Calculated properties

Formula & Space group & Case & Functional & Remark & Result \\
\hline
electrode reaction [Ru(HO$_2$)$_3$(H$_2$O)$_3$]⁺ + e⁻ = [Ru(HO$_2$)$_3$(H$_2$O)$_3$] in aqueous solution & - & ligand, in any protonation state: peroxide & ωB97M-V/SMD//B3LYP-D4 with no outer waters and a literature proton hydration energy & this method missed its lab check; the method's mean absolute error on like measurements is 0.49 V; a structure keeps a stray imaginary mode & standard half-cell reduction potential versus SHE 0.85 V \\
AlF3 & - & recoiling F atom, α-AlF3 structure, bonded to 2 Al, 176-atom cell at 0 K, kicked about 3° off [-1010], 78° from pointing at a bonded neighbour, on a line that passes 0.2 Å from the F atom 3.4 Å ahead, one trajectory after a recoil of 20.6 eV & DFT-r2SCAN & not checked against measurements & stored energy E$_{stored}$ of the displacement damage after structural relaxation 5.49 eV \\
SrTiO$_3$ in the cubic Pm-3m structure with 3.7% of the Ti atoms replaced by Sb (6.2×10²⁰ cm⁻³) & - & periodically repeated neutral dopants, lattice constants fixed at the undoped r2SCAN values, no SOC & DFT-r2SCAN & the same calculation in HSE06 missed its lab check; forms that distort the whole host were lower & theoretical band-gap change ΔE$_g$ for jellium electron doping of the pure host to the same carrier concentration 0.052 eV; optical mass m$_{opt}$ with the donors replaced by host atoms and jellium at the same free-electron count 0.717 m_e; unscreened ω$_p$ of the jellium-compensated pristine host at equal electron concentration 1.09 eV \\
β-phase Ga$_2$O$_3$ (010) facet with a hydroxyl layer of 5.8 terminally bound and 5.8 bridge-bonded OH per nm² & - & O atom (in C2H6GaO3; bonded to 2 O; accepting an H bond from O) of the adsorbed product of the step O-GaMe2* + O3 → O-GaMe(OOOMe)* (earlier: GaMe3 binds at O-H and loses Me as CH4), θ = 0.73 nm⁻² & HSE06 ΔSCF on r2SCAN+rVV10 geometries & its lab check passed, but had no case like this; the product may have lower forms; less sure, as electrons probably drifted into a level that the hole pulls down & O 1s core ionization energy (relative to the vacuum level of the surface with no adsorbate, calibrated using one experimental peak) 539.97 eV; ΔBE(O 1s) vs. the substrate peak 4.22 eV \\
wurtzite AlN & P6$_3$mc & (S$_{N}$ + S$_{N}$) complex, lowest-energy configuration for each charge state & DFT-r2SCAN & not checked against measurements & relaxation volume for q = -1, E$_F$ at the VBM 32.1 Å³; relaxation volume ΔV$_{rel}$ of the -1 charge state, Fermi energy at the conduction band edge 25.3 Å³; linear strain dependence of the formation energy under in-plane biaxial tension on (001), defect charge -1, Fermi level pinned at the valence band edge -636 meV/%; strain sensitivity of the defect formation energy under [100] uniaxial tensile stress, signed minimum over orientations (q = -1, Fermi level at VBM) -242 meV/%; formation energy change per unit tensile strain under [100] uniaxial stress, highest value over orientations, q = -1, E$_F$ at the valence band maximum -196 meV/% \\
hydroxylated (0001) surface of α-Al$_2$O$_3$ with OH coverages of 5.1 nm⁻² (terminal) and 5.1 nm⁻² (bridging) & - & C atom (bonded to H, N and C; one of 2 alike) of intact adsorbed pyridine, θ = 0.73 nm⁻² & HSE06 ΔSCF on r2SCAN+rVV10 geometries & not checked against measurements; a bond of the surface opens & core-level C 1s binding-energy shift relative to C bonded to H, N and C in gaseous pyridine 0.85 eV \\
clean monoclinic HfO$_2$($\bar{1}$11) surface & - & C atom (in C11H10Co2O5; bonded to 2 C and 2 Co) of the adsorbed product of the step CCTBA → CO* + C11H10Co2O5* (CCTBA dissociates at its Co-C bond), θ = 0.76 nm⁻² & r2SCAN ΔSCF on r2SCAN+rVV10 geometries & not checked against measurements; the product may have lower forms & core-level C 1s binding-energy shift (relative to C bonded to 2 C and 2 Co in gaseous CCTBA) -0.66 eV; initial-state part of the C 1s shift (relative to C bonded to 2 C and 2 Co in gaseous CCTBA) 0.31 eV; final-state (screening) part of the C 1s shift (relative to C bonded to 2 C and 2 Co in gaseous CCTBA) -0.97 eV \\
gaseous AlCl2(NEt2) & - & name: dichloro(diethylamido)aluminium & G0W0@ωB97X-D3(BJ)//ωB97X-D3(BJ) & not checked against measurements & negative of the energy of occupied level 14 relative to vacuum, counted from the highest, degenerate levels grouped 15.1 eV; negative of the energy of occupied level 15 relative to vacuum, counted from the highest, degenerate levels grouped 16.2 eV; negative of the energy of occupied level 16 relative to vacuum, counted from the highest, degenerate levels grouped 17.0 eV; negative of the energy of occupied level 17 relative to vacuum, counted from the highest, degenerate levels grouped 19.3 eV; negative of the energy of occupied level 18 relative to vacuum, counted from the highest, degenerate levels grouped 21.0 eV; negative of the energy of occupied level 19 relative to vacuum, counted from the highest, degenerate levels grouped 23.1 eV \\
reaction Ru(C2H5)Cp(CO)2* → Ru(cyclo[CCHCHCHCH])(C2H5)(CO)2* + H* on Ru(0001) precovered with 3.1 C2H5 per nm² & - & in-plane cell area 1.59 nm² & harmonic transition-state theory on rev-vdW-DF2 & this method missed its lab check on clean surfaces' barriers; any barrier to entering the layer is left out; may be too fast, as any rise to the separated fragments isn't counted & log10(reaction probability per collision from the gas) at 300 °C, site blocking by the layer ignored 0.0 \\
cubic gallium antimonide GaSb & F$\bar{4}$3m & interstitial Cu at the core of the 30° Shockley partial dislocation with Ga core atoms, Burgers vector 1/6⟨112⟩, line along ⟨110⟩, glide plane (111), core structure: glide set, with its core atoms paired along the line, one defect per 17.3 Å of line & HSE06 on r2SCAN geometries & not checked against measurements; an electronic state is unsure & most stable charge state at the dislocation core with the Fermi level at mid-gap 1 e; ground-state charge of the defect in bulk material away from the dislocation, E$_F$ at the middle of the band gap 1 e; charge transition level ε(+1/-1) in the bulk, relative to the VBM 0.69 eV \\
amorphous Si$_2$N$_2$O surface with 1.7 NH$_2$/nm², 3.4 OH/nm² and 3.4 NH/nm² & - & etch step (*NH)2(*O)Si(OH) + HF(g) + H2O(g) → (*NH)2(*O)SiF + H2O(g) + H2O(g) (HF replacing OH, with H2O as the proton's relay), site: Si, initial bonds: O 1.62 Å, O 1.66 Å, N 1.70 Å, N 1.73 Å, bond broken: 1.62 Å, cell area: 1.18 nm² & r2SCAN+rVV10 & its edge-sharing tetrahedra may be unusually reactive; one patch of a glass that a learned potential made; one site of one small amorphous model; the surface is metastable, as it has a lower form & vacuum-referenced energy of the slab's highest occupied state after reaction and desorption of any volatile product -5.53 eV; vacuum-aligned lowest unoccupied level of the product slab, free of gaseous products -1.10 eV; outward dipole difference per cell, μ$_{final}$ − μ$_{initial}$, between the surfaces after and before the step, with any gaseous product desorbed 0.03 e Å \\
an antiparallel bilayer of Bi2SeTe2 with its upper layer shifted 5/12 of the cell's long diagonal from AbCaB BaCbA stacking & - & sites lettered from the bottom, anions in capitals, AbCaB CbAcB is at 1/3 & r2SCAN+rVV10 & not checked against measurements & energy relative to AbCaB CbAcB stacking 14.73 meV per unit cell; distance from the top atomic plane of the lower layer to the bottom atomic plane of the upper layer 3.266 angstrom; electrostatic potential difference (vacuum above minus vacuum below) 24.4 mV \\